crystal & symmetry & functional & result \\
\hline
Fe$_{2}$Al$_{3}$ & I4/mmm, #139 & r²SCAN & nearest-neighbour bond length d(Fe–Al) 2.44 Å \\
ruthenium & P6$_{3}$/mmc, #194 & r²SCAN & spectral width of the hyperbolic regime 0.00 eV; average imaginary part of the interband relative permittivity (800–2500 nm) 68 \\